Computed values

## HCOO adsorbate on Rh(111) predosed with 1.3 hfac per square nanometre, 1.57 nm² cell, hfac: hexafluoroacetylacetonate
rev-vdW-DF2 results
shortest O-Rh distance (adsorbate O, surface Rh): 2.07 Å
d_O–C of the adsorbed species: 1.27 Å
d_C–H of the adsorbed species: 1.10 Å